Computed values

Task: estimate the vdW-DF2 result for Li₂InAlSe₃S (space group P1, no. 1).
Answer: mixing energy relative to Li₂InAlSe₄ and Li₂InAlS₄ in the I4̄ structure 2.651 meV per atom